First-principles data

We ran r2SCAN+rVV10 on TiHfTaSe6 (space group P3m1, #156) and found that its bulk modulus B0 is 38 GPa.